| Crystal | System | Method | Remark | Result |
|---|---|---|---|---|
| amorphous InGaZnO4 of low density (5.53 g/cm³) | In atom (neighbours O at 2.06, 2.08, 2.10, 2.21 and 2.40 Å; nearest metal Ga at 3.00 Å; 4.39 Å from the defect) at an O vacancy holding one H (charge 0; as H on metal; the missing O was bonded to 2 In and 1 Ga; nearest metals In at 1.9 Å, Ga at 2.0 Å, In at 2.2 Å, Zn at 3.9 Å and Zn at 3.9 Å) | HSE06 on r2SCAN geometries | a learned potential made the glass; this form is never the stable one in HSE06 | s-projected atomic spin population (PAW sphere) 0.004 electrons; l = 1 projected spin population in the atom's PAW augmentation sphere -0.001 electrons; d component of the site-projected spin magnetisation (PAW sphere) 0.001 electrons |
| SiH3OCH(CH2N(CH3)2)(CH3)(ads) on Ni2Si(100) with Ni surface termination (δ phase, axis convention b < a < c) | - | detailed balance with unit sticking on optB88-vdW//rev-vdW-DF2 | the same calculation in rev-vdW-DF2 missed its lab check on binding energies; some starts fell apart, so it may be short-lived | log10 k_des(200 °C) in s⁻¹ -12.4; log10 k_des(300 °C) in s⁻¹ -6.8; log10 k_des(400 °C) in s⁻¹ -3.0 |